Compound & Symmetry & Method & Remark & Magnetic moment [Bohr magnetons per atom] \\
\hline
Mn2FeRuNi2Ga2 & P-4m2 & DFT-r2SCAN & - & 1.03 \\
Mn2ReCdGe2 & Cccm & r2SCAN+rVV10 & - & 1.19 \\
trigonal FeCo$_3$ & P$\bar{3}$m1 & DFT-r2SCAN & - & 1.99 \\
rhombohedral Fe$_6$ZrGe$_4$ & R$\bar{3}$m & SOGGA & not the ground state & 1.22 \\
monoclinic YFeF$_6$ & C2/m & HISS & - & 0.62 \\
Mg3HfTiMnN6 & C2 & DFT-r2SCAN & - & 0.25 \\
orthorhombic Ni$_2$Pt$_2$Ag$_5$ & Immm & DFT-PBEsol & - & 0.08 \\
monoclinic Co$_5$Cu$_2$ & C2/m & DFT-HSE06 & - & 1.41 \\